DFT results

Formula; Symmetry; Theory; Shear modulus [GPa]; Young's modulus [GPa]
hexagonal La3CsTe4; P6_3/mmc, No. 194; r2SCAN+rVV10; 18; 47